Simulation summary

LAK on r2SCAN geometries run on amorphous multicomponent oxide with In, Ga and Zn cations in a mole ratio of 2:2:1, In atom (bonded to 6 O at 2.08 to 2.26 Å), defect-free, quenched sample 2 (remark: such values missed their lab check, which had only other elements; a learned potential made the glass) finished: ¹¹⁵In NMR quadrupolar coupling parameter C_Q = -242 MHz
HSE06 on r2SCAN geometries run on amorphous In-Ga-Zn oxide (In:Ga:Zn = 1:1:2), Zn atom (neighbours O at 1.91, 1.96 and 1.99 Å; H at 1.69 Å; nearest metal Zn at 2.87 Å; 1.69 Å from the defect) at interstitial H (charge -1; as H on metal; nearest metals Zn at 1.7 Å, Zn at 1.7 Å, Zn at 2.7 Å, In at 2.9 Å and Zn at 3.0 Å) (remark: such values missed their lab check; a learned potential made the glass; usually not the lowest form at this charge) finished: ⁶⁷Zn quadrupole coupling C_Q (eQV_zz/h) = -17.3 MHz, asymmetry parameter η of the electric field gradient tensor = 0.53
r2SCAN+rVV10 on rescaled rev-vdW-DF2 geometries run on Nb in place of one Ti atom 1.8 Å below the Si-terminated C54-TiSi2(111) surface, axes a < b < c (remark: the same calculation in rev-vdW-DF2 missed its lab check on pure metals; the clean surface is partly reconstructed) finished: Nb_Ti defect formation energy with chemical potentials from solid Nb and solid Ti = 0.14 eV
r2SCAN run on ScNiAl₂ (Cmcm) (remark: not checked against measurements) finished: combined area of the spin-up and spin-down Fermi surfaces = 19.2 Å⁻², mean Fermi velocity vF = 5.39 ×10⁵ m/s, N(EF) = 0.400 states/(eV atom)
HSE06 (partly with r2SCAN force constants) + T-matrix and Boltzmann transport run on zinc-blende BP (F-43m), Ga on B's site, neutral (remark: the same calculation in r2SCAN missed its lab check) finished: κph (T = 300 K, n_def = 1 × 10¹⁷ cm⁻³) = 530 W m-1 K-1, 300 K lattice thermal conductivity at a defect density of 1E18 cm-3 = 493 W m-1 K-1, κ_lat(300 K) at a defect concentration of 1×10¹⁹ cm⁻³ = 368 W m-1 K-1, lattice thermal conductivity κL (300 K, 1e20 defects/cm³) = 180 W m-1 K-1, 300 K lattice thermal conductivity at a defect density of 1E21 cm-3 = 61.6 W m-1 K-1
rev-vdW-DF2//r2SCAN+rVV10 run on Si0.5Ge0.5(100), with OH on each dimer's Si and H on its Ge, on alternate sides of the row, reaction OH* + aniline → NHPh* + H2O, 1.22 nm² cell (remark: not checked against measurements; one random arrangement of the alloy) finished: reaction energy from the separated reactants to the adsorbed products = -0.47 eV, reaction energy between isolated reactants and isolated products = 0.15 eV, desorption energy of the gaseous by-product = 0.62 eV
ωB97M-V//ωB97X-D3(BJ) run on the gas-phase dissociation Al(SiMe3)Cl → Al(SiMe3) + Cl (remark: not checked against measurements) finished: dissociation energy at 0 K = 3.97 eV
a collision-limit estimate on CCSD(T)//PBE0-D3(BJ) run on gas-phase reaction LaCp2(OH) → LaCp2 + OH (remark: not checked against measurements; a large T1 diagnostic) finished: log₁₀ of the upper-bound high-pressure-limit rate coefficient in s⁻¹ at 200 °C = -41.3, log₁₀ of the upper-bound high-pressure-limit rate coefficient in s⁻¹ at 300 °C = -31.2, log₁₀ of the upper-bound high-pressure-limit rate coefficient in s⁻¹ at 400 °C = -24.2
r2SCAN run on amorphous multicomponent oxide with In, Ga and Zn cations in a mole ratio of 4:2:3, O atom (bonded to 1 In, 2 Ga and 1 Zn; 3.46 Å from the defect) at interstitial H (charge -1; as a hydroxyl; nearest metals Zn at 2.5 Å, In at 2.7 Å, In at 2.7 Å, In at 2.9 Å and Ga at 3.1 Å) (remark: not checked against measurements; a learned potential made the glass; it may ionize in a larger cell; metals trap two of the electrons, and in HSE06 such forms are almost never as stable as charge +1; without the cell's charged background, about 0.2 eV higher per unit of positive charge; with the core hole its sign may differ) finished: ΔEB(O 1s, initial state) with respect to the pristine-film O average = 0.66 eV, defect-induced initial-state shift in the O 1s binding energy of the same atom = -0.04 eV
LAK on r2SCAN geometries run on amorphous multicomponent oxide with In, Ga and Zn cations in a mole ratio of 2:1:1, O atom (bonded to 1 In, 1 Ga and 1 Zn; 2.82 Å from the defect) at interstitial H (charge +1; as a hydroxyl; nearest metals In at 2.6 Å, In at 2.8 Å, In at 2.8 Å, In at 3.0 Å and Ga at 3.1 Å) (remark: such values missed their lab check; a learned potential made the glass) finished: NQCC C_Q for ¹⁷O = 4.04 MHz
scalar-relativistic LDA run on an isolated pair of neutral Al and K atoms, lowest electronic state found, relative to the separate atoms (remark: not checked against measurements) finished: interaction energy at a separation of 0.125 Å = 12249.7 eV, interaction energy at a separation of 0.15 Å = 8931.0 eV, interaction energy at a separation of 0.2 Å = 5148.0 eV, interaction energy at a separation of 0.25 Å = 3230.9 eV, interaction energy at a separation of 0.3 Å = 2186.3 eV, interaction energy at a separation of 0.35 Å = 1577.8 eV
rev-vdW-DF2 run on SiF₄ on Si-terminated tetragonal MoSi₂(112) in the presence of preadsorbed fluorine (14.5 × 10¹⁴ atoms/cm²), 1.24 nm² cell (remark: the surface itself rearranges; the layer rearranges into a lower form than its reference; the layer has a lower arrangement that the search missed; may include a further rebuilding of the surface) finished: longest intra-adsorbate F-Si bond length = 1.59 angstrom
rev-vdW-DF2 run on hydroxylated (0001) surface of α-quartz SiO₂ (geminal silanols, 9.7 OH/nm²), ordered monolayer of the silanetriol C6H7F9O3Si (O-H* + R-Si(OH)3 → O-Si(OH)2R* + H2O, R = 1H,1H,2H,2H-perfluorohexyl), 2.44 molecules per nm², 1 per cell (remark: the silanes aren't cross-linked) finished: number of gauche defects in the chains = 0 per cell, average number of molecule–surface bonds = 1 per molecule, adsorbate silicon to surface oxygen bond length = 1.70 angstrom
r2SCAN+rVV10 on rescaled rev-vdW-DF2 geometries run on W_Pt defect 2.3 Å below the Pt(111) surface (remark: the same calculation in rev-vdW-DF2 missed its lab check on pure metals; reference state: run without spin, though it may be magnetic) finished: impurity segregation energy, E(this site) − E(same site type 4.6 Å deep) = -0.18 eV
RPBE on rescaled r2SCAN geometries run on NbAs (I41md), free-standing 1.18 nm thick (001) film, 8 atomic layers, unlike faces with the top one Nb-terminated, with 8.3 F atoms/nm² adsorbed in an ordered layer on the top face, 300 K, current along the less conductive in-plane <100> axis (remark: not checked against measurements) finished: conductance per unit width in the ballistic limit = 3.50 G₀/nm, Sharvin conductance per unit cross section GSh/A = 0.229 ×10¹⁵ S/m², (G_bal/A)/(G_bal/A)_bulk = 4.27, electrical conductivity normalized to the bulk value for the same constant relaxation time = 2.68, ballistic conductance relative to the clean film along the same crystal direction = 0.827
LAK on r2SCAN geometries run on glassy Ga₂O₃, O atom (bonded to 3 Ga; 2.83 Å from the defect) at an O vacancy (charge 0; the missing O was bonded to 3 Ga; nearest metals Ga at 1.3 Å, Ga at 1.7 Å, Ga at 3.0 Å, Ga at 3.2 Å and Ga at 3.3 Å) (remark: such values missed their lab check; a learned potential made the glass; includes a lasting rearrangement of the glass; the sign means little, as η is near 1) finished: NQCC C_Q for ¹⁷O = -4.34 MHz
RPBE-D3//r2SCAN+rVV10 run on NF3 adsorbed on amorphous Al2O3 with 7.2 F per nm², coverage 0.90 per nm², intact (remark: not checked against measurements; partly dissociated, with a bond stretched by over 18%; one small patch, and a learned potential made the glass; the surface is metastable, as it has a lower form; at best metastable, as a reacted form is lower in r2SCAN+rVV10) finished: adsorption energy, defined as E(adsorbate/surface) − E(surface) − E(free adsorbate) = -0.29 eV
PBEsol ΔSCF on r2SCAN+rVV10 geometries run on clean RuAl(110), O atom (bonded to H and C, and to Ru of the surface) of intact adsorbed EtCOOH, coverage 1.00 per nm² (remark: not checked against measurements) finished: core-level O 1s binding-energy shift (relative to O bonded to H and C in gaseous EtCOOH, after adding the adsorbate-free surface's work function) = -1.93 eV
r2SCAN-D4//ωB97X-D3(BJ) run on gaseous SnF2Br2, name: dibromodifluorotin (remark: not checked against measurements) finished: vertical ionization energy = 11.13 eV, adiabatic IE = 10.90 eV, vertical electron affinity = 1.51 eV, adiabatic electron affinity = 2.77 eV, first VDE of the corresponding monoanion = 3.71 eV
r2SCAN+rVV10 run on planar-constrained hexagonal h-GaN with 8.33% of the cations replaced by Lu, clamped to the wurtzite phase's (0001) plane at -2% biaxial strain, one quasi-random Ga44Lu4N48 cell (remark: not checked against measurements) finished: unit-cell edge length a = 3.157 angstrom, c-axis lattice constant = 5.588 angstrom
LAK on r2SCAN geometries run on amorphous phase of InGaZnO₄ (3 K/ps quench), O atom (bonded to 2 In and 1 Zn; 3.58 Å from the defect) at an O vacancy holding two H (charge 0; as two H on metals; the missing O was bonded to 2 In and 1 Zn; nearest metals In at 2.0 Å, In at 2.1 Å, Zn at 2.2 Å, Ga at 2.9 Å and Zn at 3.3 Å) (remark: such values missed their lab check; a learned potential made the glass; the sign means little, as η is near 1) finished: NQCC C_Q for ¹⁷O = 4.44 MHz
HSE06 on r2SCAN+rVV10 geometries run on planar-constrained hexagonal h-Al₀.₇₅Sc₀.₂₅N with 2.08% of the cations replaced by In, stress-free, one quasi-random Al35Sc12InN48 cell (remark: this method missed its lab check) finished: calculated electronic band gap (counting any defect levels) = 3.13 eV
r2SCAN+rVV10 run on single Cu adatom on monolayer h-BN (remark: this method missed its lab check on metal adatoms) finished: adsorption energy relative to the free atom (negative = bound) = -0.575 eV
PBEsol run on a 2-atom Ru cluster on bare cubic TaN(100), distorted, lowest form found, unreacted with the surface (remark: the same calculation in r2SCAN+rVV10 missed its lab check; a soft, vacancy-free slab, unlike the real crystal) finished: excess energy per atom relative to the bulk metal = 2.03 eV, energy released per atom on forming the adsorbed cluster from free gas-phase atoms (positive if exothermic) = 5.74 eV